shorted FeCAP made of (001)-oriented Pca21 Hf₀.₅Zr₀.₅O₂ and Mo(110) electrodes, 8 cation planes thick, ordered alloy, bcc Mo strained to fit the film, abrupt single-domain model, polarization counted from cubic fluorite, with V in place of all the outermost cations and 1/2 O added for each outermost cation at its top interface
functional: PBEsol on r²SCAN+rVV10 geometries
remark: not checked against measurements; sensitive to spin
difference in average electron barrier height of the two interfaces (polarization up minus down): 0.15 eV

wurtzite Al₀.₆₇Sc₀.₃₃N(0001) thin-film capacitor with its top and bottom Mo(110) electrodes shorted together, 8 cation planes thick, ordered alloy with zigzag chains of the rarer cation, bcc Mo strained to fit the film, single domain, with 1/3 F added for each outermost cation at its top interface
functional: r²SCAN+rVV10
remark: not checked against measurements; an interface reacted
difference in average electron barrier height of the two interfaces (polarization up minus down): -0.04 eV
energy difference between polarization states (up minus down): -0.22 J m⁻²
voltage on the top electrode that equalizes the depths of the two ferroelectric wells, to first order: 0.10 V